Ga₂MgPd₈ [C2/m] | r²SCAN | reflectance at 450 nm 55 % | reflectance at 550 nm 58 % | reflectance at 633 nm 61 % | reflectance at 650 nm 62 %